Calculated properties

B3 BeS, uniaxial strain ∥ [110]: +1%
functional: rSCAN
strain energy: 0.716 meV atom⁻¹
uniaxial stress (+ tensile, − compressive): 1.716 GPa

zincite (ZnO), under biaxial strain of +2% in the (0001) plane, other dimensions fixed
functional: MACE-MPA-0 (machine-learned potential)
strain energy: 8.773 meV atom⁻¹
mean in-plane stress σ$_∥$ (positive = tensile): 5.381 GPa

Mg2Si (space group Fm-3m), -2.4% biaxial strain in the (001) plane
functional: r2SCAN+D3(BJ)
strain energy: 11.80 meV atom⁻¹
mean in-plane stress σ$_∥$ (positive = tensile): -3.847 GPa

SrHgO2 (space group R-3m), -0.75% biaxial strain in the (0001) plane
functional: r2SCAN meta-GGA
strain energy: 0.812 meV atom⁻¹
mean in-plane stress σ$_∥$ (positive = tensile): -0.657 GPa

PtS (space group P42/mmc), -3% biaxial strain in the (001) plane
functional: DFT (PBE)
strain energy: 16.98 meV atom⁻¹
mean in-plane stress σ$_∥$ (positive = tensile): -4.728 GPa

TiMoN$_2$ (space group No. 44), (001) biaxial strain, ε = -2.4%
functional: DFT (PBE)
strain energy: 29.40 meV atom⁻¹
mean in-plane stress σ$_∥$ (positive = tensile): -20.47 GPa

GaBPSb (space group P3m1), +2% biaxial strain in the (0001) plane
functional: PET-OMAD-S (machine-learned potential)
strain energy: 9.743 meV atom⁻¹
mean in-plane stress σ$_∥$ (positive = tensile): 4.003 GPa

MgGeN2 (space group R3m), -2.4% biaxial strain in the (0001) plane
functional: DFT (PBE)
strain energy: 15.36 meV atom⁻¹
mean in-plane stress σ$_∥$ (positive = tensile): -8.345 GPa

Li2O (space group Fm-3m), +1.2% biaxial strain in the (111) plane
functional: rigid-ion Morse (force field)
strain energy: 1.682 meV atom⁻¹
mean in-plane stress σ$_∥$ (positive = tensile): 2.676 GPa

AuIn2 (space group Fm-3m), +2% biaxial strain in the (111) plane
functional: DFT (PBEsol)
remark: doubtful
strain energy: 5.544 meV atom⁻¹

K$_2$PdBr$_4$ (space group No. 123), uniaxial strain ∥ [001]: +2%
functional: DFT (PBEsol)
strain energy: 0.642 meV atom⁻¹
uniaxial stress (+ tensile, − compressive): 0.345 GPa

Zn$_2$SSe (space group No. 115), (001) biaxial strain, ε = -2%
functional: r2SCAN+rVV10
strain energy: 5.312 meV atom⁻¹
mean in-plane stress σ$_∥$ (positive = tensile): -1.968 GPa

rhombohedral Sb (space group No. 166), (10$\bar{1}$0) biaxial strain, ε = -1%
functional: DFT (PBEsol)
strain energy: 1.269 meV atom⁻¹
mean in-plane stress σ$_∥$ (positive = tensile): -0.670 GPa

lithium niobite (LiNbO$_2$), (0001) biaxial strain, ε = +1.5%
functional: PET-MAD-S 1.6 (machine-learned potential)
strain energy: 5.932 meV atom⁻¹
mean in-plane stress σ$_∥$ (positive = tensile): 6.494 GPa

cubic BAs (space group F-43m), +2.4% uniaxial strain along [111]
functional: DFT-LDA
strain energy: 7.874 meV atom⁻¹
uniaxial stress (+ tensile, − compressive): 7.816 GPa

zinc-blende CdTe, (001) biaxial strain, ε = +3%
functional: PET-OMAD-S (machine-learned potential)
strain energy: 7.135 meV atom⁻¹
mean in-plane stress σ$_∥$ (positive = tensile): 1.050 GPa

CuAu-ordered GaAlAs$_2$ (space group No. 115), (110) biaxial strain, ε = +1.2%
functional: RPBE
strain energy: 2.345 meV atom⁻¹
mean in-plane stress σ$_∥$ (positive = tensile): 1.204 GPa

L12 PdCu3 (space group Pm-3m), -0.8% biaxial strain in the (001) plane
functional: MEAM (force field)
strain energy: 0.672 meV atom⁻¹
mean in-plane stress σ$_∥$ (positive = tensile): -1.136 GPa

wurtzite InN (space group P63mc), -2.4% biaxial strain in the (0001) plane, other dimensions held
functional: GFN1-xTB (tight binding)
strain energy: 11.55 meV atom⁻¹
mean in-plane stress σ$_∥$ (positive = tensile): -4.680 GPa

stishovite (SiO2) (space group P42/mnm), +2% uniaxial strain along [110]
functional: PET-MAD-S 1.6 (machine-learned potential)
strain energy: 5.123 meV atom⁻¹
uniaxial stress (+ tensile, − compressive): 10.15 GPa

rutile SnO$_2$, under biaxial strain of +3% in the (001) plane, other dimensions fixed
functional: rigid-ion Morse (force field)
strain energy: 30.12 meV atom⁻¹
mean in-plane stress σ$_∥$ (positive = tensile): 12.39 GPa

rock-salt CaTe (space group Fm-3m), -1% biaxial strain in the (001) plane
functional: PET-OMat-S (machine-learned potential)
strain energy: 2.001 meV atom⁻¹
mean in-plane stress σ$_∥$ (positive = tensile): -0.997 GPa

BaMg2Sb2 (space group P-3m1), +1.6% biaxial strain in the (0001) plane, other dimensions held
functional: DFT (PBEsol)
strain energy: 4.702 meV atom⁻¹
mean in-plane stress σ$_∥$ (positive = tensile): 1.458 GPa

3C-SiC (space group F-43m), +1.8% shear strain between [001] and [110]
functional: Vashishta (force field)
strain energy: 1.432 meV atom⁻¹
τ: 2.462 GPa

zinc-blende BN, (001) biaxial strain, ε = -4.5%
functional: revTPSS
strain energy: 73.02 meV atom⁻¹
mean in-plane stress σ$_∥$ (positive = tensile): -46.61 GPa

rock-salt CaS (space group Fm-3m), -0.8% biaxial strain in the (111) plane
functional: PET-OMat-S (machine-learned potential)
strain energy: 1.100 meV atom⁻¹
mean in-plane stress σ$_∥$ (positive = tensile): -0.946 GPa

zinc-blende AlAs (space group No. 216), (001) biaxial strain, ε = -0.75%
functional: DFT-LDA
strain energy: 0.915 meV atom⁻¹
mean in-plane stress σ$_∥$ (positive = tensile): -0.884 GPa

B2 CoAl (space group No. 221), uniaxial strain ∥ [001]: +1%
functional: SevenNet-l3i5 (machine-learned potential)
strain energy: 0.541 meV atom⁻¹
uniaxial stress (+ tensile, − compressive): 1.482 GPa

zinc-blende ZnS (space group F-43m), +1% biaxial strain in the (001) plane
functional: PET-OMAD-S (machine-learned potential)
strain energy: 1.037 meV atom⁻¹
mean in-plane stress σ$_∥$ (positive = tensile): 0.871 GPa

B2NAs (space group P-4m2), +1.5% uniaxial strain along [110]
functional: DFT (PBE)
strain energy: 2.239 meV atom⁻¹
uniaxial stress (+ tensile, − compressive): 5.003 GPa

Ta (space group Im-3m), +0.5% biaxial strain in the (001) plane
functional: PET-MAD-S 1.6 (machine-learned potential)
strain energy: 0.373 meV atom⁻¹
mean in-plane stress σ$_∥$ (positive = tensile): 0.607 GPa

niccolite (NiAs), under biaxial strain of +2% in the (0001) plane, other dimensions fixed
functional: PET-OMat-S (machine-learned potential)
strain energy: 9.688 meV atom⁻¹
mean in-plane stress σ$_∥$ (positive = tensile): 4.925 GPa